crystal & space group & system & theory & remark & result \\
\hline
(101)-oriented alpha-cristobalite SiO2 with a silanol number of 4.9 OH/nm2 (all single silanols) & - & reaction In-O-H* + ZrCl4 → In-O-ZrCl3* + HCl (next cycle's ligand exchange; following O-H* + InMe3 → O-InMe2* + CH4 and then O-InMe2* + H2O → O-InMe(OH)* + CH4 and then O-InMe(OH)* + H2O → O-In(OH)2* + CH4; the grafted In is bonded to one O and one OH of the surface), cell area 1.63 nm² & RPBE//r2SCAN+rVV10 & r2SCAN+rVV10 missed its lab check on barriers; a lower path may exist; the starting surface has a lower form & energy barrier relative to the adsorbed reactants 1.07 eV; transition-state energy relative to the separated reactants 0.39 eV; backward activation energy from the adsorbed product complex 0.03 eV; overall kinetic barrier (largest E_later − E_earlier over all pairs of states, counting desorption) 1.07 eV \\
Langmuir–Hinshelwood step MoO2Cl2* + B* → MoO2Cl* + BCl* on the (321) surface of Mo precovered with 16.2 B per nm² & - & supercell area of 1.11 nm² & r2SCAN+rVV10//rev-vdW-DF2 & the same calculation in rev-vdW-DF2 missed its lab check on clean surfaces' barriers; it may split as it lands; the barrier may be far too high, as the path may not begin at the reactant's lowest pose; the surface itself rearranges; the layer rearranges into a higher form than its reference, and a lower one may exist; the search may have missed a lower arrangement of the layer & energy barrier measured from the isolated adsorbed reactants 1.45 eV \\
amorphous GaZnO_x (Ga/Zn = 2/1) & - & Ga atom (bonded to 4 O at 1.83 to 1.86 Å), undefected host, quenched structure no. 4 & DFT-r2SCAN & such values missed their lab check; a learned potential made the glass & ⁷¹Ga QCC (C_Q) -12.6 MHz; EFG asymmetry parameter η 0.72 \\
HI* dissociation to H* + I* on I-precovered (6.7 nm⁻²) Si-terminated Mo3Si(110) & - & supercell area of 1.35 nm² & optB88-vdW//rev-vdW-DF2 & the same calculation in rev-vdW-DF2 missed its lab check on clean surfaces' barriers; it binds differently on the clean surface & ΔΔE_TS (covered − clean, each vs. gas phase) 0.55 eV \\
α-Al2O3 (0001) (hydroxylated, bridging OH: 15.3 nm⁻²) & - & Ru atom (in a molecule with no bond to the surface; bonded to 10 C) of intact adsorbed RuCp2, 0.73 nm⁻² coverage & r2SCAN on r2SCAN+rVV10 geometries & - & Ru Bader charge (ground state) 0.56 e; final-state Bader charge of Ru, including the core-hole charge 0.36 e; increase in the adsorbate's Bader electron population with the core hole (an overestimate of the charge transfer) 0.06 \\
subsurface N interstitial in Cu(111) & - & weakest-bound of 3 N_ads per cell (5.9 nm⁻²) taken to its lowest-energy N_sub site ≤ 2.15 Å deep, the rest remaining N_ads & rev-vdW-DF2 & this method missed its lab check on pure metals; this atom moved to a lower site on the surface, so it may no longer be the most weakly bound; metastable, as a structure with a displaced host atom lies lower; reference state: metastable, as a structure with two adatoms bonded lies lower & energy with respect to surface-adsorbed N 0.41 eV \\
amorphous HfO2 with 6.7 OH groups/nm² & - & N atom (in C6H19AlN3; bonded to 2 C and Al, and to Hf of the surface) of reacted Al(NMe2)3 (turned into C6H19AlN3 (with H from the slab, on Hf and O)), 0.84 nm⁻² coverage & PBEsol ΔSCF on r2SCAN+rVV10 geometries & its lab check passed, but had no case like this; one small patch, and a learned potential made the glass; other products may be lower & N 1s BE (vs. E_vac of the adsorbate-free surface, one-point calibration to experiment) 403.70 eV \\
zinc-blende GaAs & - & Ir(Ga) defect, μ_tot(q = +2) = 0 μB, μ_tot(q = +1) = 1 μB & DFT-HSE06 & such values missed their lab check & Franck–Condon relaxation energy in charge state +2 after a vertical transition from charge state +1 0.15 eV; Huang–Rhys factor in charge state +2, starting from the geometry of charge state +1 11; effective phonon frequency ħΩ for charge state +2 in the +2/+1 configuration coordinate diagram 13 meV; Franck–Condon relaxation energy in charge state +1 after a vertical transition from charge state +2 0.16 eV; Huang–Rhys factor in charge state +1, starting from the geometry of charge state +2 11; effective phonon frequency ħΩ for charge state +1 in the +2/+1 configuration coordinate diagram 13 meV \\
Sn-O bond breaking in Sn(OH)3-OSn(OH)2CH3 by aqueous HF2⁻, as a cluster model of a tin-oxo resist & - & 3 additional explicit waters, etchant concentration 1 mol/L, via initial coordination of the entering group to the metal & ωB97M-V/C-PCM//B3LYP-D4 & this method missed its lab check; includes the metal's uptake of water; the metal may hold too few waters; forms with a further bridge, which can be much lower, were left out & free energy of the pre-reaction complex with respect to the isolated reactants at 25 °C -46.9 kJ mol⁻¹; Gibbs free energy of the first transition state (Sn-F bond formation) relative to the separated reactants at 25 °C -27.5 kJ mol⁻¹; ΔG for forming the first intermediate, with the bond unbroken and a new non-water ligand on the metal, from the separate reactants at 25 °C -88.5 kJ mol⁻¹; ΔG_TS2 relative to the free reactants (Sn-F bond forming, T = 25 °C) -54.9 kJ mol⁻¹; relative Gibbs energy ΔG of INT2 (bond uncleaved, incoming non-water group bound to the metal, 25 °C, separated reactants as zero) -113.1 kJ mol⁻¹; free energy at 25 °C of the third activated complex (cleavage of the Sn-O bond) with the separated reactants taken as zero -64.6 kJ mol⁻¹ \\
interstitial C near the nitrided SiO2/4H-SiC(11-20) interface & - & 7.3 Å into 4H-SiC from interface 2, configuration with 1 C + 2 Si neighbours in the +2 state and 1 C + 3 Si in the -2 state & HISS & one site in one model; shallow levels aren't counted & favored charge state with the Fermi energy at the 4H-SiC VBM 2 e; lowest-formation-energy charge state at the 4H-SiC conduction band minimum -2 e \\
reaction Ti(CH3)2Cp2* → Ti(CH3)2(Cp)* + (Cp)* on Si-terminated C54-TiSi2(111) precovered with 13.2 H per nm² & - & supercell area of 1.82 nm² & r2SCAN+rVV10//rev-vdW-DF2 & the same calculation in rev-vdW-DF2 missed its lab check on clean surfaces' barriers; the surface itself rearranges; the layer rearranges into a lower form than its reference; the layer has a lower arrangement that the search missed; counts from the reactant's rearranged layer; the top may be too high, as its layer is in a higher form than the reactant's; the search may have missed a lower arrangement of the layer; may include a further rebuilding of the surface; a lower path may have been missed & ETS − EIS, with the adsorbed reactant as initial state 1.91 eV \\
HfZrO4 & Pc & F(O)–La(Zr) center, polar orthorhombic phase, Hf and Zr in alternate (001) planes, charge -1, spin 1/2, on the O site with 1 Hf and 2 Zr at a mean 2.11 Å, about C1 symmetry, nucleus: Zr with 6 O at 2.11 to 2.42 Å and 1 F at 2.17 Å, with the most spin & PBEsol on HSE06 geometries & hardly checked against measurements for such a metal; this charge is never the stable one; the orbital term is left out, and may be large; the isotropic part lacks core polarization & Zr-91 spin-dipolar hyperfine constant A_dip (A∥ = A_iso + 2A_dip) -11.2 MHz \\
bixbyite In2O3 & Ia-3 & N on O's site next to a vacancy of In, on the In site with 6 O neighbours at a mean 2.19 Å, net spin 0 μB at charge +2 and 1 μB at charge +1 & DFT-HSE06 & it has rearranged away from the named sites; one charge is never the lowest (negative U); the host also self-traps holes; such values missed their lab check & FWHM at 0 K of the luminescence from hole capture by a centre of charge +1 0.56 eV \\
HCl-loaded (1.0 per nm²) GaN(10-10) with one OH bound to each top Ga and one H bound to each top N & - & reaction HCl(g) → HCl(surface, split or whole), 0.99 nm² supercell & r2SCAN+rVV10 & not checked against measurements; a rebuilt layer, which a real surface needn't reach & coverage-averaged reaction energy, 0 → this coverage -1.52 eV \\
Ni2Al3 & P-3m1 & free-standing 0.85 nm diameter [2-1-10] nanowire, 17 atoms per repeat, as Al10Ni7 & RPBE on rescaled r2SCAN geometries & - & density of states at the Fermi level 0.700 states/(eV atom) \\
interstitial H in amorphous Sn-Zn oxide (Sn:Zn = 1:2) & - & mean over sites & DFT-HSE06 & a learned potential made the glass; not checked against measurements; only 6 of 18 sites gave a value; in r2SCAN it would probably ionise first at some sites & lowest saddle-point energy relative to the metal-bound H state for a single hop to a hydroxyl, q = -1 0.86 eV \\